Calculated properties

With MS2, we obtain for tetragonal Cs2 H1 I1 (P4/mbm, No. 127) (biaxially strained by +1% in the (001) plane, cell otherwise fixed) a hole effective mass m_h* harmonically averaged over directions of 3.777 mₑ, an energy difference ΔE with respect to the unstrained lattice of 0.546 meV/atom and an average in-plane normal stress (+ tensile, − compressive) of 0.204 GPa.

Calculations on BaPdSn2 (Cmcm) with DFT (r2SCAN) yield a volumetric mass density of 7.109 g/cm³, a mean NN distance of 2.934 Å, a cell length a of 4.866 Å, a b-axis lattice constant of 19.58 Å, a lattice parameter c of 4.718 Å and a mean radius of the first coordination shell around the tin site of 2.787 Å.

With MACE-MPA-0 (machine-learned potential), we obtain for rhombohedral Co1 Fe5 Pt1 (R3m, No. 160) a lowest q = 0 optical phonon frequency ν_opt (minus sign if imaginary) of 31.85 cm-1.

With DFT (r2SCAN), we obtain for orthorhombic Ni6 Pd2 Sb1 Sn3 (Pmm2, No. 25) (ε_[001] = +1%, uniaxial) a cell length a of 4.323 Å, a b-axis lattice constant of 5.051 Å, a lattice parameter c of 8.858 Å, a volumetric mass density of 8.954 g/cm³, a mean NN distance of 2.547 Å and a shortest Sb nearest-neighbour distance of 2.611 Å.